Computed values

We ran DFT (r2SCAN) on niobium at the titanium position in Hf3N6Ti2Zr [P-1, triclinic] (1 in 4) and found that its substitution energy E_sub is 1.35 eV.

We ran DFT-PBE on arsenic at the sulfur position in galena (PbS) [Fm-3m, cubic] (1 in 16) and found that its substitution energy E_sub is 1.46 eV.

We ran DFT (LDA) on selenium at the phosphorus position (next to 3 Al and 1 Ga) in AlGaP2 [P3m1, trigonal] (1 in 18) (remark: doubtful: it includes the strain energy of another functional's geometry) and found that its substitution energy E_sub is 0.53 eV.

We ran DFT-PBE on gallium at the zirconium position (site 1 of 2) in GeHfO8Zr2 [Pm, monoclinic] (1 in 4) (remark: doubtful: it includes the strain energy of another functional's geometry) and found that its substitution energy E_sub is 7.38 eV.

We ran DFT-PBEsol on boron at the silicon position in HfO4Si [F-43m, cubic] (1 in 4) (remark: doubtful: it includes the strain energy of another functional's geometry) and found that its substitution energy E_sub is 3.97 eV.

When Sb substituting for Ge in Si3C2Ge [P3m1] (1 in 4) is calculated with PBE+D3(BJ) (remark: doubtful), the substitution energy E_sub is 1.89 eV.

When Ga substituting for Si (site 1 of 2) in 4H-SiC [P63mc] (1 in 16) is calculated with RPBE, the substitution energy E_sub is 2.52 eV.

We ran PET-OMat-S (machine-learned potential) on substitutional antimony in S [P3121, trigonal] (1 in 27) and found that its substitution energy E_sub is 0.37 eV.

When nickel at the cobalt position in Co2Hf [Fd-3m, cubic] (1 in 16) is calculated with DFT-PBEsol, the substitution energy E_sub is -0.13 eV.

We ran AM05 on Ti substituting for Ta in AlTaO4 [Cmmm] (1 in 4) (remark: doubtful: it includes the strain energy of another functional's geometry) and found that its substitution energy E_sub is 1.34 eV.

We ran PET-MAD-S 1.6 (machine-learned potential) on In substituting for Mg in B2 MgAg [Pm-3m] (1 in 16) and found that its substitution energy E_sub is 0.21 eV.

When chlorine at the nitrogen position (next to 4 Hf and 2 Zr) in HfN2Zr [Pmma, orthorhombic] (1 in 16) is calculated with DFT (r2SCAN) (remark: doubtful: it includes the strain energy of another functional's geometry), the substitution energy E_sub is 4.39 eV.

We ran SCAN on indium at the silicon position in β-N4Si3 (1 in 12) (remark: doubtful: it includes the strain energy of another functional's geometry) and found that its substitution energy E_sub is 6.23 eV.

We ran r2SCAN+rVV10 on substitutional arsenic in rhombohedral Sb (1 in 32) (remark: doubtful: it includes the strain energy of another functional's geometry) and found that its substitution energy E_sub is 0.08 eV.

We ran AM05 on antimony at the germanium position (site 1 of 2) in Ge3N8Sn3 [C2, monoclinic] (1 in 6) (remark: doubtful: it includes the strain energy of another functional's geometry) and found that its substitution energy E_sub is 2.62 eV.

When Hf substituting for Ti (site 2 of 2) in Ti3VSi8 [C222] (1 in 6) is calculated with DFT-PBEsol, the substitution energy E_sub is 0.36 eV.

We ran DFT-PBEsol on aluminum at the gallium position (next to 3 As and 1 P) in As5Ga4In2P [Pmm2, orthorhombic] (1 in 8) and found that its substitution energy E_sub is -0.28 eV.

When chlorine at the oxygen position (next to 1 Ge and 2 Si) in GeO4Si [Cmmm, orthorhombic] (1 in 16) is calculated with SevenNet-0+D3(BJ) (machine-learned potential), the substitution energy E_sub is 4.93 eV.

We ran PET-OMAD-S (machine-learned potential) on Sb substituting for Ta (next to 6 N) in Ta3CN2 [P-6m2] (1 in 12) and found that its substitution energy E_sub is 5.55 eV.

When silicon at the gallium position (site 1 of 2) in Al2As5Ga2In [Cm, monoclinic] (1 in 6) is calculated with PET-MAD-S 1.6 (machine-learned potential), the substitution energy E_sub is 0.93 eV.

When manganese at the lithium position in Cl3CsLi2 [Cmcm, orthorhombic] (1 in 8) is calculated with revPBE (remark: doubtful: it includes the strain energy of another functional's geometry), the substitution energy E_sub is 3.83 eV.

We ran vdW-DF-cx on aluminum at the tin position in IScSe2Sn [I-4m2, tetragonal] (1 in 5) (remark: doubtful: it includes the strain energy of another functional's geometry) and found that its substitution energy E_sub is -0.29 eV.

When germanium at the aluminum position (next to 3 As and 1 P) in Al2AsP [R3m, rhombohedral] (under +0.5% of biaxial strain in the (0001) plane ({111} on the underlying cubic axes), 1 in 14) is calculated with PET-OMat-S+D3(BJ) (machine-learned potential), the substitution energy E_sub is 1.17 eV.

When chromium at the tantalum position in TaTe4Zr [P-3m1, trigonal] (1 in 4) is calculated with PET-OMat-S (machine-learned potential) (remark: doubtful: it includes the strain energy of another functional's geometry), the substitution energy E_sub is 0.39 eV.

We ran DFT-PBE on Si substituting for Sb in Ba2AgSb [Fm-3m] (1 in 8) (remark: doubtful: it includes the strain energy of another functional's geometry) and found that its substitution energy E_sub is 2.05 eV.

We ran DFT-PBE on cadmium at the aluminum position in AlGa2In2Sb5 [R3m, rhombohedral] (1 in 4) and found that its substitution energy E_sub is 0.51 eV.

When Si substituting for Al (site 1 of 3) in InAlPAs [P3m1] (1 in 9) is calculated with PBE+D3 (remark: doubtful: it includes the strain energy of another functional's geometry), the substitution energy E_sub is 1.51 eV.

We ran DFT (r2SCAN) on silver at the titanium position in CHfTi [Cmmm, orthorhombic] (1 in 8) and found that its substitution energy E_sub is 2.98 eV.

When aluminum at the bismuth position in BiRh2 [Fm-3m, cubic] (1 in 8) is calculated with DFT-PBEsol, the substitution energy E_sub is -0.94 eV.

We ran PET-MAD-S 1.6 (machine-learned potential) on N substituting for C in V2AlC MAX phase [P63/mmc] (1 in 8) and found that its substitution energy E_sub is -1.26 eV.

We ran MACE-MPA-0 (machine-learned potential) on lead at the arsenic position (site 2 of 2) in AsTi [P63/mmc, hexagonal] (1 in 16) and found that its substitution energy E_sub is 2.12 eV.

When strontium at the calcium position (5-fold site) in AlBiCa4 [P4mm, tetragonal] (1 in 16) is calculated with DFT-PBE, the substitution energy E_sub is -0.16 eV.